Computed values

formula & space group & case & method & remark & result \\
\hline
Au₂H₂SeS & Cm & - & evGW0@r2SCAN & - & computed energy gap 2.9 eV \\
In₂SeS & R3m & - & GGA-PBEsol & without LO-TO splitting & maximum zone-center phonon frequency (no LO-TO splitting) 203 cm^-1 \\
FeSi (iron monosilicide) & Pm3̄m & - & r²SCAN & - & atomic volume 10 Å³/atom \\
CuCd₂GaS₄ & I4̄ & - & PET-OMAD-S (machine-learned potential) & - & elastic tensor component C44 34.84 GPa; Hill-averaged Poisson ratio 0.347; aggregate compressional wave velocity VP 4.645 km s⁻¹; transverse wave speed cT in a polycrystalline solid 2.250 km s⁻¹; θD^el 271.8 K \\
RuSeF & P3m1 & - & PBEsol+DMFT & - & maximum dynamically screened moment of a d shell in the paramagnetic state 0.446 μ_B; largest instantaneous d-shell magnetic moment 1.637 μ_B; quasi-particle mass in units of the bare band mass 1.528 \\
InGaSe₂ & C2/c & - & DFT-LDA & - & computed energy gap 0.0 eV \\
Ni4Zn3Al & I4/mmm & at 2.5 GPa & GGA-PBEsol & - & atomic volume 11 Å³/atom \\
Ga₆N₂P₃As & P3m1 & - & GGA-PBEsol & - & DOS within ~0.4 eV of EF 0.067 states/eV per atom \\